| Formula | Symmetry | Case | Method | Remark | Result |
|---|---|---|---|---|---|
| Mn3AlC | Pm-3m | - | DFT-PBE | doubtful: the k-mesh, or the interpolation on it, may be too coarse | D(E) averaged from about 0.4 eV below to about 0.4 eV above E_F 0.842 states/eV per atom; electron spin polarization in an energy window around E_F -30.47 % |
| α-PbO2-type germanium dioxide(100) | Pbcn | 8.8-Å-thick slab | PBE+D3 | - | CBM depth below vacuum 6.7 eV |
| VReSi4(100) | C2/m | 15.3-Å-thick slab | DFT-PBE | doubtful: it includes the strain energy of another functional's geometry | surface energy per unit area 2.5 J/m2 |
| GeSiO4 | P2_1 | - | DFT-PBE | - | shortest interatomic distance d_min 1.615 Å |
| Al2InAs2Sb | I-4m2 | - | SevenNet-l3i5 (machine-learned potential) | - | mixing energy relative to In3As2Sb and Al3As2Sb in the I-4m2 structure 16.53 meV per atom |
| YSc2N3 | I4/mmm | Pb substituting for Sc, 1 in 10 | DFT-PBE | doubtful | D(E) averaged from about 0.4 eV below to about 0.4 eV above E_F 0.114 states/eV per atom |
| nickel gallium sulfide (NiGa2S4) | C2/m | neutral S monovacancy (VS) (4-fold site), 28-site supercell | r2SCAN+rVV10 | doubtful | net μ_spin per cell 0.001 μ_B; largest local magnetic moment (spin contribution) 1.338 μ_B |
| Bi3SbS2TeSe3 | Cm | two-dimensional structure, 1 layer thick | rev-vdW-DF2 | - | calculated bandgap energy 0.8 eV |